With MACE-MPA-0 (machine-learned potential), we obtain for hexagonal intermetallic NbCuAl in P6₃/mmc, hexagonal a cell volume per atom of 14.9 Å3/atom.
With PBEsol, we obtain for CuInSiS4 in I-4 (-0.5% biaxial strain in the (001) plane) a cell volume per atom of 21.1 Å3/atom.
With r2SCAN, we obtain for orthorhombic scandium indium aluminum nitride (Sc₄InAlN₆) in Amm2, orthorhombic a cell volume per atom of 11.2 Å3/atom.
Calculations on orthorhombic Bi₃SbS₄O₄ in Amm2, orthorhombic with r2SCAN yield a cell volume per atom of 18.6 Å3/atom.